DFT results

Calculations on sodium zinc tin selenide (Na2ZnSnSe4) [Fmm2, #42] with SOGGA yield an energy relative to the I-42m ordering with 100% unlike pairs of 17.67 meV/atom.